DFT results

Calculations on Zr2FeGe (zirconium iron germanide) (P2_1/m) with r2SCAN+rVV10 yield an electronic density of states near the Fermi level (within about 0.2 eV) of 0.621 states/eV per atom.
With DFT (LDA), we obtain for caesium hexafluoroosmate(V) (CsOsF6) (R-3) (-3% uniaxial strain parallel to [1-100]) a calculated band gap of 0.83 eV.
Calculations on HfTaB4 (hafnium tantalum boride) (P6/mmm) with revTPSS yield an electronic density of states near the Fermi level (within about 0.2 eV) of 0.210 states/eV per atom.
With AK13, we obtain for CsSrIrH6 (F-43m) (on the lattice of CsBaIrH6) a relative permittivity εr (electronic contribution, averaged over directions) of 2.808, a directionally averaged long-wavelength refractive index of 1.676 and a birefringence n∥ − n⊥ relative to the optic axis of 0.000.
With optB88-vdW, we obtain for In3BN3P (P3m1) (-1% biaxial strain in the (11-20) plane) an E(ε) − E(0) of 2.390 meV per atom and a mean in-plane normal stress in the tension-positive convention of -2.561 GPa.
With DFT-r2SCAN, we obtain for ordered Cd0.5Zn0.5S (Pmn2_1) an εs of 9.0.
Calculations on CoAl2 intermetallic (Fm-3m) (fixed PtAl2 cell) with OFR2 yield a net magnetization of 0.00 μB per atom.
With GW (G0W0 from r2SCAN), we obtain for magnesium hexafluorostannate (MgSnF6) (R-3) a calculated band gap of 10.09 eV.
Calculations on MgHgSe2 (P-4m2) with DFT-PBEsol (remark: doubtful: two programs disagree under PBEsol) yield a mean phonon thermal conductivity κph at a temperature of 300 K of 1.820 W/m·K, a κL perpendicular to c at 300 K of 2.050 W/m·K, a c-axis lattice thermal conductivity at 300 K of 1.360 W/m·K and an average κL at 300 K (isotopically pure) of 1.840 W/m·K.
With DFT-HSE06, we obtain for TiPd2 intermetallic (I4/mmm) (+1% uniaxial strain parallel to [100]) (remark: doubtful) an E(ε) − E(0) of -1.588 meV per atom.
With HSE06+D3(BJ), we obtain for SbAs3S2Se4 (Cm) (remark: doubtful) a hole conductivity effective mass (directional harmonic mean) of 0.264 m_0.
Calculations on ScWO4 (scandium tungsten oxide) (Cmmm) with DFT-r2SCAN yield a formation enthalpy of -2.85 eV per atom.
With PET-OMAD-S (machine-learned potential), we obtain for zinc-blende mercuric telluride a polycrystalline longitudinal elastic wave velocity vl of 2.497 km/s, a S-wave velocity of the polycrystalline material of 1.052 km/s and a Debye temperature ΘD from the average sound velocity of 108.6 K. In experiments on HgTe (F-43m), the longitudinal speed of sound is 2.76 km/s (298 K) and the Debye temperature is 141.5 K.
With r2SCAN+SOC, we obtain for B2 iron monoaluminide a net magnetization of 0.38 μB per atom.
With rev-vdW-DF2, we obtain for ordered Hg0.8Zn0.2Se0.4Te0.6 (R3m) a V/N of 32.9 Å³ per atom.
Calculations on NbSiC2 (R3m) with DFT-HSE06 yield a calculated band gap of 0.00 eV.